Simulation summary

A V_O^× center (site 2 of 4) in tavorite LiNiSO4F (calculated in a cell of 32 atoms) was studied in r2SCAN, where its net spin magnetic moment per cell equals 0.000 μ_B and its maximum atom-resolved spin moment equals 1.729 μ_B.
Cd substituting for Si in Zn2SiO4 in I-42d (1 in 4) was studied in PBEsol+SOC, where its net spin magnetic moment per cell equals 1.998 μ_B, its maximum atom-resolved spin moment equals 0.301 μ_B and its maximum magnitude of the site-projected orbital moment equals 0.006 μ_B.
Within WC, a Br_O center (2-fold site) in indium vanadate-V (1 out of 16) is found to have a net spin magnetic moment per cell of 1 μ_B and a maximum atom-resolved spin moment of 0.830 μ_B.
Within HSE06, Nb substituting for Cr in VMo2CrO6 in R3 (1 in 4) (remark: doubtful: the cells may be in different spin or electronic states, so their differences needn't come from the stated change) is found to have a net spin magnetic moment per cell of 3 μ_B and a maximum atom-resolved spin moment of 2.396 μ_B.
Co substituting for Pt (site 1 of 4) in Sc2Pt9Ni in P4/mmm (1 in 18) was studied in PBEsol (remark: doubtful), where its net spin magnetic moment per cell equals 4.545 μ_B.
Within HSE06+D3(BJ), a Nb_Hf center (site 1 of 2) in monoclinic Hf2ZrVSe8 in P2/m (1 out of 4) is found to have a net spin magnetic moment per cell of 3.005 μ_B and a maximum atom-resolved spin moment of 1.785 μ_B.
Within HSE06, Sb substituting for Te (site 3 of 6) in Cd4Zn3SeTe6 in R3m (1 in 18) (remark: doubtful: a missing or small moment may come from starting with too little spin, or none) is found to have a net spin magnetic moment per cell of 0.000 μ_B and a maximum atom-resolved spin moment of 0.000 μ_B.
A V_Ga^× center (site 6 of 7) in triclinic Ga7N2P3As2 in P1 (calculated in a cell of 28 atoms) was studied in PBEsol (remark: doubtful), where its net spin magnetic moment per cell equals 0.396 μ_B and its maximum atom-resolved spin moment equals 0.138 μ_B.
An In_Sn center in tetragonal SnGeO2 in P4/nmm (1 out of 8) was studied in rVV10 (remark: doubtful: the moment doesn't fit the electron count, so bands are partly filled on this k-mesh), where its net spin magnetic moment per cell equals 0.777 μ_B and its maximum atom-resolved spin moment equals 0.087 μ_B.
Within r2SCAN, an Ag_Ga center in tetragonal Ga2Se2Te in I41md (1 out of 12) (remark: doubtful: the moment doesn't fit the electron count, so bands are partly filled on this k-mesh) is found to have a net spin magnetic moment per cell of 0.672 μ_B and a maximum atom-resolved spin moment of 0.313 μ_B.
Within PBEsol, a neutral Cl vacancy (4-fold site) in Tl3CoCl5 in I4/mcm (36-atom cell) (remark: doubtful: it relaxed to a cell whose proportions differ from the given one's by over 8%) is found to have a net spin magnetic moment per cell of 11 μ_B and a maximum atom-resolved spin moment of 2.233 μ_B.
A neutral S-on-Ag antisite in AgMnTiS4 in Imma (28-atom cell) was studied in HSEsol, where its net spin magnetic moment per cell equals 0.911 μ_B and its maximum atom-resolved spin moment equals 3.744 μ_B.
Within r2SCAN+D3(BJ), a v_V^× center in monoclinic SrAlVO5 in C2/c (calculated in a cell of 32 atoms) is found to have a net spin magnetic moment per cell of 1 μ_B and a maximum atom-resolved spin moment of 0.432 μ_B.
Within mBEEF, a Na_i^× center in tetragonal Na2FeGeS4 in I-4 (calculated in a cell of 32 atoms) is found to have a net spin magnetic moment per cell of 15 μ_B and a maximum atom-resolved spin moment of 3.387 μ_B.
A neutral As-on-In antisite (site 5 of 6) in In6N4PAs in P3m1 (36-atom cell) was studied in HSE06 (remark: doubtful), where its net spin magnetic moment per cell equals 0.000 μ_B.
Within PBEsol, Gd substituting for Ba in Ruddlesden-Popper Ba2ZrO4 in I4/mmm (1 in 10) (remark: doubtful) is found to have a net spin magnetic moment per cell of 6.888 μ_B and a maximum atom-resolved spin moment of 6.740 μ_B.